Computed values

We ran HSE06 hybrid DFT on a neutral S-on-Se antisite in Y2SSeH2 (P-3m1) (54-atom cell) and found that its mean outward relaxation of the nearest neighbours around the defect is -0.024 angstrom and its largest displacement of a host atom is 0.040 angstrom. We ran DFT (PBEsol) on H1 O1 Se1 Y1 (010) (P2₁/m, monoclinic) (thickness t = 9.9 Å) and found that its CBM depth below vacuum is 2.46 eV.